HfTe3 (001) (P2_1/m) contact to RbErO2 (0001) (R-3m) | r2SCAN+rVV10 with HSE06 band edges (remark: this method failed a lab check: a barrier's change between two metals on one substrate; 4f levels left out) | n-type SBH 4.36 eV | p-type SBH 0.73 eV